Computed values

1. ScZr3N5 (space group Cmcm), no spin: r²SCAN mass density 5.81 g/cm^3, atomization energy per atom 6.84 eV/atom
2. Au₄ClP (space group P3, No. 143): r2SCAN+rVV10 mass density 11.51 g/cm^3, ΔE vs. competing phases 80 meV per atom, atomization energy per atom 3.49 eV/atom, DOS(E_F) 0.21 per eV per atom
3. ilmenite-type MnNiO₃ (space group R3̄, No. 148): r2SCAN+U mass density 5.67 g/cm^3
4. AgCo2InTe6 (space group P21): r2SCAN+rVV10 mass density 6.82 g/cm^3, ΔE vs. competing phases 33 meV per atom, atomization energy per atom 3.29 eV/atom, DOS(E_F) 0.17 per eV per atom
5. α-CrHgO₄: r²SCAN mass density 6.06 g/cm^3, ΔE vs. competing phases -24 meV per atom, atomization energy per atom 3.85 eV/atom [lab value: density 6.14 g/cm³]
6. O₅PtScTm (space group Pbam, No. 55): r²SCAN mass density 8.82 g/cm^3, ΔE vs. competing phases 101 meV per atom
7. Cr4B (space group Cmcm): r²SCAN mass density 6.48 g/cm^3, ΔE vs. competing phases 159 meV per atom, atomization energy per atom 4.04 eV/atom, DOS(E_F) 0.27 per eV per atom [lab value: Cr4B (Fddd): density 6.24 g/cm³ (X-ray)]
8. As₄CoFeRhSb (space group P1, No. 1): r2SCAN+rVV10 mass density 7.98 g/cm^3, ΔE vs. competing phases 86 meV per atom, atomization energy per atom 4.13 eV/atom, DOS(E_F) 0.17 per eV per atom
9. LaThC (space group R-3m), no spin: r2SCAN+rVV10 mass density 8.45 g/cm^3, atomization energy per atom 6.34 eV/atom, DOS(E_F) 1.028 per eV per atom
10. CuVF4 (space group P21/c): r2SCAN+U mass density 3.82 g/cm^3
11. Fe₃MnTiZr (space group R3m, No. 160): r²SCAN mass density 6.98 g/cm^3, ΔE vs. competing phases 7 meV per atom, atomization energy per atom 4.80 eV/atom, DOS(E_F) 0.35 per eV per atom
12. Lu3CuO6 (space group P-1): r2SCAN+U mass density 9.32 g/cm^3, ΔE vs. competing phases 34 meV per atom
13. Al₂O₅W (space group P2₁/c, No. 14): r²SCAN mass density 6.96 g/cm^3, ΔE vs. competing phases 55 meV per atom, atomization energy per atom 6.48 eV/atom, DOS(E_F) 0.05 per eV per atom
14. InMoN₂ (space group P3̄, No. 147): r²SCAN mass density 7.86 g/cm^3, ΔE vs. competing phases 67 meV per atom, atomization energy per atom 4.70 eV/atom, DOS(E_F) 0.11 per eV per atom
15. Mo2ReO8 (space group C2/m): r2SCAN+U mass density 5.02 g/cm^3, ΔE vs. competing phases 105 meV per atom
16. Mg₃N₄Ta₂ (space group P2/m, No. 10): r²SCAN mass density 7.85 g/cm^3, ΔE vs. competing phases 45 meV per atom, atomization energy per atom 5.63 eV/atom, DOS(E_F) 0.11 per eV per atom
17. GaLaO₆W (space group P2/c, No. 13): r²SCAN mass density 6.56 g/cm^3, ΔE vs. competing phases 97 meV per atom, atomization energy per atom 6.21 eV/atom
18. CRuW₂ (space group P6̄m2, No. 187): r²SCAN mass density 15.76 g/cm^3, ΔE vs. competing phases 93 meV per atom, atomization energy per atom 7.47 eV/atom, DOS(E_F) 0.44 per eV per atom
19. CuLiMn₃Se₄ (space group P4̄3m, No. 215): r²SCAN mass density 4.49 g/cm^3, ΔE vs. competing phases 13 meV per atom, atomization energy per atom 3.69 eV/atom
20. BiLa₄O₁₀Sb (space group Pnma, No. 62), without spin polarization: r2SCAN+rVV10 mass density 7.09 g/cm^3, atomization energy per atom 6.17 eV/atom
21. LaO₄Pa₃ (space group Pm3̄m, No. 221): r²SCAN mass density 12.19 g/cm^3, ΔE vs. competing phases 314 meV per atom, atomization energy per atom 6.98 eV/atom, DOS(E_F) 0.87 per eV per atom
22. Al₂InMn (space group P4₂/mnm, No. 136): r²SCAN mass density 5.07 g/cm^3, ΔE vs. competing phases 194 meV per atom, atomization energy per atom 3.21 eV/atom, DOS(E_F) 0.09 per eV per atom
23. CaCuNiTe3 (space group P1): r²SCAN mass density 5.87 g/cm^3, ΔE vs. competing phases 57 meV per atom, atomization energy per atom 3.60 eV/atom, DOS(E_F) 0.36 per eV per atom
24. CoN₃Sr₄ (space group P2₁/c, No. 14): r²SCAN mass density 4.51 g/cm^3, ΔE vs. competing phases 23 meV per atom, atomization energy per atom 3.95 eV/atom